Computed values

According to r2SCAN, Mg2ZrO4 (P4122) has a net moment of 0.0 μB per atom.